Simulation summary

SrMg2Pd (space group Cmcm, No. 63) | r2SCAN | mean density of states in a window of roughly ±0.4 eV centred on EF 0.527 states/eV per atom
RhBi4 (space group C2/m), neutral Rh vacancy, 30-atom cell | vdW-DF-cx | mean density of states in a window of roughly ±0.4 eV centred on EF 0.551 states/eV per atom
TaNb2CN2 (space group P3m1, No. 156), V_Nb× center (site 1 of 4), 48-atom supercell | r2SCAN+SOC | mean density of states in a window of roughly ±0.4 eV centred on EF 0.300 states/eV per atom
CoAl3 (space group P42/mnm), neutral Al vacancy (2-fold site), 32-atom cell | r2SCAN | mean density of states in a window of roughly ±0.4 eV centred on EF 0.320 states/eV per atom